LaPt in Cmcm | hybrid DFT (HSE06) (remark: not checked against measurements) | ballistic conductance per area (across the (111) plane): 0.697 ×10¹⁵ S/m² | ballistic conductance per area (mean over all planes): 0.644 ×10¹⁵ S/m²
HfOsSi in Ima2, crystal structure from r2SCAN, cell edges c, a, b in order of increasing length | DFT (r2SCAN) | ballistic conductance per area (across the (111) plane): 0.248 ×10¹⁵ S/m²
Li2La2Ge3 in Cmcm, r²SCAN geometry, a < c < b setting | DFT (PBEsol) | ballistic conductance per area (across the (111) plane): 0.127 ×10¹⁵ S/m²
FeB-type TiB, relaxed using the r2SCAN functional, b the shortest axis and a the longest | DFT (PBEsol) | ballistic conductance per area (across the (111) plane): 0.854 ×10¹⁵ S/m²
Au4Al in P213, at the r2SCAN equilibrium geometry | DFT (r2SCAN) | ballistic conductance per area (across the (001) plane): 0.343 ×10¹⁵ S/m² | ballistic conductance per area (across the (110) plane): 0.349 ×10¹⁵ S/m² | ballistic conductance per area (across the (111) plane): 0.352 ×10¹⁵ S/m²
AuCu3-type ScIn3 in Pm-3m, r2SCAN structure | DFT (PBEsol) | ballistic conductance per area (across the (001) plane): 0.693 ×10¹⁵ S/m² | ballistic conductance per area (across the (110) plane): 0.690 ×10¹⁵ S/m² | ballistic conductance per area (across the (111) plane): 0.678 ×10¹⁵ S/m²
La2RhIn8 in P4/mmm, r2SCAN structure | r2SCAN+SOC | ballistic conductance per area (across the (001) plane): 0.269 ×10¹⁵ S/m² | ballistic conductance per area (across the (100) plane): 0.451 ×10¹⁵ S/m² | ballistic conductance per area (across the (110) plane): 0.473 ×10¹⁵ S/m² | ballistic conductance per area (across the (101) plane): 0.440 ×10¹⁵ S/m² | ballistic conductance per area (across the (111) plane): 0.461 ×10¹⁵ S/m²
CaRu2As2 in I4/mmm, at the r2SCAN equilibrium geometry | hybrid DFT (HSE06) | ballistic conductance per area (across the (001) plane): 0.432 ×10¹⁵ S/m² | ballistic conductance per area (across the (100) plane): 0.320 ×10¹⁵ S/m² | ballistic conductance per area (across the (110) plane): 0.308 ×10¹⁵ S/m² | ballistic conductance per area (across the (101) plane): 0.338 ×10¹⁵ S/m² | ballistic conductance per area (across the (111) plane): 0.321 ×10¹⁵ S/m²
Li2RhAl in F-43m, r2SCAN structure | LAK | ballistic conductance per area (across the (001) plane): 0.816 ×10¹⁵ S/m² | ballistic conductance per area (across the (110) plane): 0.771 ×10¹⁵ S/m² | ballistic conductance per area (across the (111) plane): 0.778 ×10¹⁵ S/m²
LaIn3 in Pm-3m, at the r2SCAN equilibrium geometry | hybrid DFT (HSE06) | ballistic conductance per area (across the (001) plane): 0.599 ×10¹⁵ S/m² | ballistic conductance per area (across the (110) plane): 0.602 ×10¹⁵ S/m² | ballistic conductance per area (across the (111) plane): 0.588 ×10¹⁵ S/m²
L12 TiIr3 in Pm-3m, r2SCAN structure | DFT (r2SCAN) | ballistic conductance per area (across the (001) plane): 0.955 ×10¹⁵ S/m² | ballistic conductance per area (across the (110) plane): 0.912 ×10¹⁵ S/m² | ballistic conductance per area (across the (111) plane): 0.928 ×10¹⁵ S/m²
Lu2Pd2Pb in P4/mbm, r2SCAN structure | DFT (r2SCAN) | ballistic conductance per area (across the (001) plane): 0.549 ×10¹⁵ S/m² | ballistic conductance per area (across the (100) plane): 0.414 ×10¹⁵ S/m² | ballistic conductance per area (across the (110) plane): 0.410 ×10¹⁵ S/m² | ballistic conductance per area (across the (101) plane): 0.582 ×10¹⁵ S/m² | ballistic conductance per area (across the (111) plane): 0.584 ×10¹⁵ S/m²